At the DFT-LDA level, LuCl3 (space group C2/m) (remark: doubtful: it includes the strain energy of another functional's geometry) shows a heat of formation of -2.42 eV/atom. Measurements on LuCl3 (C2/m) find a formation enthalpy of -234.5 kcal/mol (298 K, critical evaluation of experiments). At the GGA-PBE level, the (100) surface of YSc2Al2N5 (space group C2/m) (9.2 Å film) shows an electron affinity (EA) of 4.79 eV. At the DFT-LDA level, a (0 0 1) slab of MnGe (space group P213) (9.5 Å thick) shows a work function φ of 4.62 eV. According to GGA-PBE, a (10-10) slab of hcp Ru (space group P63/mmc) (14.1 Å thick) has a density of states N(E) averaged over approximately EF ± 0.2 eV of 1.225 states/eV per atom. At the optB86b-vdW+U level, NbTiO4 (space group I-4m2) shows a magnetization M of 0.13 μ_B/atom. According to GGA-PBE, an iodine dopant on a tellurium site in a sheet of InTe (5.56% I-doped) has a thickness excluding van der Waals radii of 5.630 Å, an average bond length at the dopant site (3 nearest neighbors) of 3.081 Å and a ΔA_atom/A_atom of 1.771 %. According to GGA-PBEsol, Sn substituting for Sb (site 1 of 2) in B3PSb2 (space group P3m1) (under +1% of biaxial strain in the (0001) plane ({111} on the underlying cubic axes), 1 in 8) has a cell length a of 3.580 Å, a c of 8.699 Å, an average bond length at the dopant site (4 nearest neighbors) of 2.252 Å and a change in average atomic volume of 0.528 %. According to DFT-LDA, a titanium dopant on an antimony site in pyrargyrite Ag3SbS3 (space group R3c) (1-in-4 replacement) has an average bond length at the dopant site (3 nearest neighbors) of 2.284 Å and a change in average atomic volume of -2.859 %. At the DFT-LDA level, Sn2SiGe3 (space group P3m1) shows a density of states N(E) averaged over approximately EF ± 0.4 eV of 0.094 states/eV per atom. According to HSE, wurtzite CdO (space group P63mc) has a computed largest energy gap near the Fermi level of 1.118 eV and a computed HOMO-LUMO gap of 1.118 eV. Measurements on CdO (Fm-3m) find an optical gap of 2.5 eV (direct). At the GGA-PBEsol level, zinc-blende GaP (space group F-43m) shows a polycrystalline P-wave velocity of 6.126 km/s, a S-wave velocity of the polycrystalline material of 3.573 km/s and a Debye temperature (elastic) of 434.1 K. As measured, it has a longitudinal speed of sound of 6.33 km/s, a transverse speed of sound of 3.75 km/s and a Debye temperature of 446 K (sphalerite). According to rVV10, a lead substitutional in Si-II (1-in-32 replacement) has a density of states N(E) averaged over approximately EF ± 0.4 eV of 0.351 states/eV per atom. At the PBE+D3 level, a (1 1 0) slab of zinc-blende AlP (5.8 Å thick) shows an ionisation energy of 5.58 eV. According to GGA-PBE, a (0 0 1) slab of B1 SnC (11.9 Å thick) (remark: doubtful: it includes the strain energy of another functional's geometry) has a specific surface energy of 0.52 J m-2. According to GGA-PBE, the (010) surface of orthorhombic PtSi (space group Pnma) (3.6 Å film) has a work function φ of 5.01 eV. As measured, PtSi (Pnma) has a work function of 4.97 eV. According to GGA-PBEsol, a (0 1 0) slab of Mg2HgZnSe4 (space group Cm) (6.3 Å thick) has an electron affinity (EA) of 3.90 eV. According to GGA-PBE, a (1 0 0) slab of Al3N2As (space group Imm2) (6.6 Å thick) has a computed minimum direct band gap of 1.990 eV. At the GGA-PBE level, Sb2SSeTe (space group P21/m) shows a heat of formation of -0.23 eV/atom. At the GGA-PBE level, Ru5Ni (space group Pmn21) shows a cell length a of 2.711 Å, a unit cell dimension b of 12.73 Å, a c of 4.651 Å, a density ρ of 11.67 g/cm³, a mean nearest-neighbor separation of 2.623 Å and a minimum nearest-neighbour distance of 2.606 Å. At the r²SCAN level, a neutral K vacancy (4-fold site) in K3TaO8 (space group I-42m) (24-atom cell) shows an average nearest-neighbor outward relaxation at the defect site of 0.018 Å and a maximum host-atom displacement of 0.105 Å. According to GGA-PBE, CaMg (space group Cmmm) has a heat of formation of -0.05 eV/atom. According to r²SCAN, a neutral Sb vacancy (site 1 of 5) in Ga3Al3PSb5 (space group P3m1) (36-atom cell, from the pure elements) (remark: doubtful: it includes the strain energy of another functional's geometry) has an E_f of 2.94 eV. According to r²SCAN, a (11-20) slab of Ga5N2P2As (space group R3m) (3.6 Å thick) has an electron affinity (EA) of 3.36 eV. At the HSE06@PBE level, a (11-20) slab of ordered Mg0.5Zn0.5Te (space group R3m) (6.6 Å thick) shows a computed E_gap of 2.57 eV.